Simulation summary

At the Meep, on r2SCAN+U with the gap of HSE06 level, orthorhombic VNb₂O₄ (space group Pnnm, orthorhombic) (gap: HSE06, wavelength: 292, period: 80, width: 24, height: 120) shows an extinction ratio of the wire grid at 292 nm of 25.3 dB and a wire-grid polarizer transmittance at 292 nm of 66 %.